Computed values

B6N5As [Cm] by GGA-PBEsol (remark: without LO-TO splitting) -> highest zone-center phonon 1100 cm⁻¹
LiNbO3 [C2/m] by GGA-PBEsol (remark: doubtful: it includes the strain energy of another functional's geometry) -> formation energy -2.7 eV per atom; vs measured: LiNbO3 (R3c): formation enthalpy = -1338 kJ/mol
trigonal TlGaSeTe [P3m1] by PBEsol+D3(BJ) -> calculated band gap 0.0 eV
monoclinic Os4Cd3Si3 [C2/m] by DFT-LDA -> volume 15 Å³ per atom
monoclinic ordered Sn0.6Si0.4 [Cm] by r2SCAN meta-GGA -> formation energy 0.1 eV per atom
trigonal PbSiN2 [P3m1] by r²SCAN+rVV10 (remark: doubtful: the cell is unstable against strain in DFT) -> elastic constant C11 278.3 GPa, elastic constant C12 88.10 GPa, elastic constant C13 3.86 GPa, elastic constant C33 48.66 GPa, elastic constant C44 -9.05 GPa
tetragonal Pb2TiHfO6 [P4/mmm] by GLLB-SC (remark: doubtful) -> electron effective mass 0.98 electron masses
trigonal ordered Cd0.5Zn0.5S [P3m1] by r2SCAN meta-GGA -> volume 22 Å³ per atom